Simulation summary

Compound & Space group & System & Theory & ΔE$_{sub}$ [eV] \\
\hline
Sr2Pd3InGe4 & C222 & Si substituting for Ge (site 2 of 3), 1 in 12 & DFT-PBEsol & -0.10 \\